| Formula | Case | Method | Remark | Areal density of contacts from the film's Ti to the electrode's Au [per nm²] | Shortest length of contacts from the film's Ti to the electrode's Au [Å] | Mean length of contacts from the film's Ti to the electrode's Au [Å] |
|---|---|---|---|---|---|---|
| tetragonal PbZr0.5Ti0.5O3(001) thin film (space group P4mm) with gold (001) top and bottom electrodes shorted together | 16 cation planes thick, ending in (Zr,Ti)O2 below and PbO above, ordered alloy, fcc Au strained to fit the film, abrupt single-domain model, polarized toward the top interface, at the interface that the polarization points away from | r2SCAN+rVV10 | not checked against measurements | 12.6 | 3.24 | 3.27 |